{"compound": "thortveitite-type indium disilicate", "method": "DD-PBE0", "calculated maximum gap around the Fermi energy [eV]": 6.061, "calculated electronic gap between occupied and empty levels [eV]": 6.061}
{"compound": "Hf2Zr7", "space_group": "P-62m, #189", "system": "Nb_Hf, 1 out of 6", "method": "HSE06", "energy of substitution [eV]": 0.43}